Computed values

- fluorine-terminated m-HfO2(001) with a bridging F density of 7.6 nm⁻², surface Hf atom (bonded to 4 O and 2 F, and to C of the adsorbate; 1.1 Å below the adsorbate-free surface's top heavy atom) beside intact adsorbed SiMe3(NHSiMe3), at a coverage of 0.95/nm²: r2SCAN ΔSCF on r2SCAN+rVV10 geometries (remark: its lab check passed, but had no case like this; one of several forms of this termination; the surface is metastable, as it has a lower form; less sure for a transition metal in a compound) Hf 4f7/2 initial-state shift vs. the substrate line -0.05 eV
- CH3C(CH)CH* → CH3C(C)CH* + H*, Al/Cu-terminated θ-CuAl2(101): harmonic transition-state theory on r2SCAN+rVV10//rev-vdW-DF2 (remark: the same calculation in rev-vdW-DF2 missed its lab check on barriers; the surface itself rearranges) 200 °C forward rate constant, log10(k/s⁻¹) 2.1, 300 °C forward rate constant, log10(k/s⁻¹) 4.0, 400 °C forward rate constant, log10(k/s⁻¹) 5.4
- amorphous mixed oxide of indium, gallium and zinc in the atomic proportions 2:1:3, O atom (bonded to 2 In and 2 Zn; 3.61 Å from the defect) at interstitial H (charge +1; as a hydroxyl; nearest metals Ga at 2.2 Å, Zn at 2.4 Å, Zn at 2.6 Å, Ga at 2.9 Å and In at 2.9 Å): LAK on r2SCAN geometries (remark: such values missed their lab check; a learned potential made the glass) C_Q (e²qQ/h) of ¹⁷O 2.97 MHz
- beta-Si3N4 [P6_3/m], (Hf_Si + O_N) complex, energetically preferred configuration in each charge state: DD-r2SCAN (remark: not checked against measurements) lowest of the three principal elastic dipole components, charge +1, Fermi level pinned to the VBM (positive = lattice dilation) 9.8 eV, P2 (principal elastic dipole components ordered P1 ≤ P2 ≤ P3, positive = expansive), q = +1, EF = E_VBM 19.2 eV, highest elastic dipole principal value for the defect with charge +1, Fermi level at the top of the valence band (expansion positive) 22.4 eV
- Zn vacancy with added 2 H near the interface of amorphous Al2O3 on ZnO(11-20), z = 2.3 Å into ZnO, with z = 0 at interface 1: HSE (remark: one site in one model; shallow levels aren't counted) equilibrium charge state with EF = E_VBM of ZnO 2 e, favored charge state under n-type-limit conditions, EF = EC of ZnO 0.00 e
- Si (Fd-3m) with Mg on 1.56% of the Si sites (7.7×10²⁰ cm⁻³), periodic array of neutral dopants, at the undoped r2SCAN lattice, no spin-orbit coupling: TASK on r2SCAN geometries (remark: not checked against measurements; its carriers are neither clearly free nor bound) ΔE_CBM (doped minus undoped, host cores aligned) 0.074 eV, Bloch spectral weight of the CB edge 96 %, fraction of the conduction band edge state on magnesium 0.4 %, CBM exchange splitting ΔEex (minority − majority) 0.026 eV
- bare (111)-oriented aluminum surface, ordered monolayer of the phosphonic acid C10H6F17O3P (R-PO(OH)2 → RPO3H* + ½ H2, R = 1H,1H,2H,2H-perfluorodecyl), grafting density 2.9 molecules/nm², 1 per simulation cell: BEEF-vdW on rev-vdW-DF2 geometries (remark: this kind of calculation missed its lab check; such changes were mostly too negative; a thicker slab binds a little more weakly) work function difference (coated minus uncoated) -0.01 eV
- cubic HfN [Fm-3m], dissolved Os, Δμi ≤ 0 and vacancy E_f ≥ 0 as the only bounds on the rich limits, no limits from other compounds: optB86b-vdW on r2SCAN geometries (remark: not checked against measurements) equilibrium activation energy for diffusion by the interstitial mechanism, relative to its most stable site (Hf-rich limit) 6.03 eV, equilibrium activation energy for diffusion by the interstitial mechanism, relative to its most stable site (N-rich limit) 7.27 eV
- ordered Hf0.5Zr0.5O2 [Pc], (N_O + Y_Zr) complex, polar orthorhombic phase, Hf and Zr in alternate (001) planes, charge +1, at a 3-fold site of O, C1 symmetry, atom: the defect's N, with 1 O, 2 Hf and 1 Y as neighbours: r²SCAN highest single-atom vibrational wavenumber with all other atoms frozen 821 1/cm, ν̃_E (intermediate-stiffness axis, all other atoms fixed) 577 1/cm, Einstein wavenumber along the softest principal axis (all other atoms fixed) 345 1/cm
- bare Ag(111), ordered monolayer of the alkyne C14H26 (R-C≡CH → RCC* + ½ H2, R = dodecyl): rev-vdW-DF2 (remark: this kind of calculation missed its lab check) optimal packing density among 3.97, 4.63 and 5.56 (lowest energy per molecule) 4.63 molecules/nm²
- Hf on Si's site near the interface of monoclinic HfO2(001) on amorphous SiO2, 1.6 Å into the amorphous SiO2 from interface 2, at a site bonded to 4 O, Fermi level at the VBM of monoclinic HfO2, against hcp Hf and Si: HSE (remark: one site in one model; includes a wider rearrangement of the stack; a hybrid's energy for a metal is a doubtful reference; not checked against measurements) formation energy (q = -1) 5.66 eV
- BP (F-43m) with Sn on 3.12% of the B sites (1.3×10²¹ cm⁻³), periodic array of neutral dopants, at the undoped r2SCAN lattice, no spin-orbit coupling: TASK on r2SCAN geometries (remark: not checked against measurements) rigid-band EF − E_CBM of the pure host at equal electron concentration 0.318 eV, g(EF) of the undoped host in the rigid-band model at equal electron concentration 6.4e+21 per eV per cm³